CaBiO3 (No. 62) by r2SCAN -> plasma frequency ωp 1.74 eV, r.m.s. Fermi speed 3.05 ×10⁵ m/s, product of electrical resistivity ρ and carrier mean free path λ 53.4 ×10⁻¹⁶ Ω m², lowest free-carrier plasma energy 0.53 eV, ħω_p (max) 2.89 eV, product of resistivity and electron mean free path along the most favourable axis 19.7 ×10⁻¹⁶ Ω m²
MgIrPtGa (No. 216) by r2SCAN -> plasma frequency ωp 5.47 eV, r.m.s. Fermi speed 6.61 ×10⁵ m/s, product of electrical resistivity ρ and carrier mean free path λ 14.1 ×10⁻¹⁶ Ω m²
Zr4PtZn3 (No. 25) by r2SCAN -> plasma frequency ωp 3.07 eV, r.m.s. Fermi speed 3.07 ×10⁵ m/s, product of electrical resistivity ρ and carrier mean free path λ 17.0 ×10⁻¹⁶ Ω m², lowest free-carrier plasma energy 1.79 eV, ħω_p (max) 3.86 eV, product of resistivity and electron mean free path along the most favourable axis 11.7 ×10⁻¹⁶ Ω m²
NaYbS2 (No. 166) by r2SCAN -> plasma frequency ωp 0.84 eV, r.m.s. Fermi speed 1.08 ×10⁵ m/s, product of electrical resistivity ρ and carrier mean free path λ 106 ×10⁻¹⁶ Ω m², lowest free-carrier plasma energy 0.32 eV, ħω_p (max) 1.00 eV, product of resistivity and electron mean free path along the most favourable axis 78.2 ×10⁻¹⁶ Ω m²